Computed values

a slab model of the monoclinic HfO2 (-111) surface (P21/c, free-standing, 6 cation layers) (2×1 cell, bare) was studied in r2SCAN+rVV10 (remark: not checked against measurements), where its mean bond length of O bound to 2 cations (at the surface) equals 1.97 Å, its mean Bader charge of O bound to 2 cations (at the surface) equals -1.21 e, its mean bond length of O bound to 3 cations (at the surface) equals 2.13 Å, its mean Bader charge of O bound to 3 cations (at the surface) equals -1.33 e, its mean bond length of O bound to 4 cations (at the surface) equals 2.18 Å and its mean Bader charge of O bound to 4 cations (at the surface) equals -1.35 e.
Within r2SCAN+rVV10, a freestanding (111)-oriented Hf0.5Zr0.5O2 thin film 5 cation layers thick, cut from the ferroelectric orthorhombic Pca2_1 phase (polar axis c, Hf and Zr in alternate planes, 1×2 cell, with 3 × (OH⁻ added on the positive face and H⁺ added on the negative face) per 91 Å² cell) (remark: not checked against measurements) is found to have a mean bond length of O bound to 2 cations (at the polarization's negative face) of 2.00 Å, a mean Bader charge of O bound to 2 cations (at the polarization's negative face) of -1.28 e, a mean bond length of O bound to 3 cations (at the polarization's negative face) of 2.16 Å, a mean Bader charge of O bound to 3 cations (at the polarization's negative face) of -1.34 e, a mean bond length of O bound to 4 cations (at the polarization's negative face) of 2.18 Å and a mean Bader charge of O bound to 4 cations (at the polarization's negative face) of -1.34 e.